Computed values

Pt4Ni2Ge2Si (Amm2) by PBEsol => formation enthalpy -0.49 eV atom⁻¹
Na2MgCrF7 weberite by PBE+U => largest single-site spin moment (m_max) 2.920 μB